Calculated properties

According to r²SCAN ΔSCF on r²SCAN+rVV10 geometries, an F atom (bonded to Ta, and to Si of the surface; one of 2 alike) of intact adsorbed TaF5 on CoSi₂(111) without adsorbates, its outer trilayer consisting of one Co plane between two Si planes (areal coverage of 0.91 per square nanometer) (remark: not checked against measurements; partly dissociated, with a bond stretched by over 18%) has a core-level F 1s binding-energy shift (relative to F bonded to Ta in gaseous TaF5, a mean over 5 such atoms, after adding the adsorbate-free surface's work function) of -2.35 eV, an initial-state part of the F 1s shift (relative to F bonded to Ta in gaseous TaF5, a mean over 5 such atoms, after adding the adsorbate-free surface's work function) of 0.36 eV and a final-state (screening) part of the F 1s shift (relative to F bonded to Ta in gaseous TaF5, a mean over 5 such atoms, after adding the adsorbate-free surface's work function) of -2.71 eV. According to rev-vdW-DF2 with HSE06 band edges, Co on the Zn site in zinc-blende ZnS (Δμ_i = 0 for all elements, relative to the elemental phases) (remark: not checked against measurements) has a formation energy with Fermi level in mid gap of 1.54 eV and a most stable charge with Fermi level in mid gap of 0.00 e. According to PBEsol ΔSCF on r²SCAN geometries, Zn on Cu's site next to a vacancy of Cu in Cu2O (Pn-3m) (charge 0, atom: Cu with 2 O at 1.85 to 1.86 Å, 2.7 Å from the defect) (remark: such values missed their lab check, which had only other elements) has a core-level Cu 2p binding-energy shift (relative to the perfect crystal) of 0.15 eV. According to DD-PBE0 on HSE06 geometries, a Sr–Si defect pair (Sr(Zr)–Si(Zr)) in monoclinic zirconia (P2₁/c) (charge -1, spin 1/2, about C1 symmetry, nucleus: Si with 4 O at 1.62 to 1.69 Å, part of the defect, 3.07 Å from the atom with the most spin) (remark: this charge is never the stable one; the isotropic part lacks core polarization) has an isotropic ²⁹Si hyperfine coupling a of 11.5 MHz and an axial ²⁹Si hyperfine coupling b (A∥ = a + 2b) of -0.50 MHz. According to DFT-r2SCAN, an O atom (bonded to 1 In and 2 Ga; to 2 In and 2 Ga without the defect; 2.84 Å from the defect) at an O vacancy (charge +2; the missing O was bonded to 1 In and 2 Ga; nearest metals Ga at 2.1 Å, In at 2.2 Å, Ga at 2.6 Å, Ga at 2.8 Å and In at 3.6 Å) in In-Ga-O in the amorphous phase (In:Ga at. ratio 2:1) (remark: not checked against measurements; a learned potential made the glass; includes a lasting rearrangement of the glass; without the cell's charged background, about 0.2 eV higher per unit of positive charge; with the core hole its sign may differ) has an initial-state O 1s binding-energy shift (relative to its element's mean in the defect-free film) of 0.23 eV and an initial-state O 1s binding-energy shift (relative to the same atom without the defect) of -0.24 eV. According to DFT-r2SCAN, a Ga atom (bonded to 4 O; 2.40 Å from the defect) at interstitial H (charge +1; as a hydroxyl; nearest metals Ga at 2.4 Å, Ga at 2.5 Å, In at 2.5 Å, Ga at 2.7 Å and Ga at 3.3 Å) in amorphous In-Ga oxide (In:Ga = 1:5) (remark: not checked against measurements; a learned potential made the glass; without the cell's charged background, about 0.2 eV higher per unit of positive charge; with the core hole its sign may differ) has an initial-state Ga 1s binding-energy shift (relative to its element's mean in the defect-free film) of 0.30 eV and an initial-state Ga 1s binding-energy shift (relative to the same atom without the defect) of -0.04 eV. At the PBEsol on HSE06 geometries level, a W–Sn defect pair (W(Hf)–Sn(Hf)) in baddeleyite-type hafnium oxide (charge -2, spin 1, about C1 symmetry, nucleus: O with 2 Hf at 2.05 to 2.09 Å and 1 W at 2.08 Å, 2.08 Å from the atom with the most spin) shows an isotropic ¹⁷O hyperfine coupling a of 2.92 MHz, an axial ¹⁷O hyperfine coupling b (A∥ = a + 2b) of -2.61 MHz, a quadrupole coupling eQVzz/h of ¹⁷O of -2.84 MHz and a net spin on the atom (in its Voronoi cell) of 0.087 electrons. According to ωB97X-D3(BJ), the vapor-phase ligand metathesis of GeH₃Cl with SiH₄ giving GeH₄ and SiH₃Cl has a reaction entropy at 298 K and 1 bar of -0.4 J/(mol K) and a zero-point contribution to the reaction enthalpy of 0.4 kJ/mol.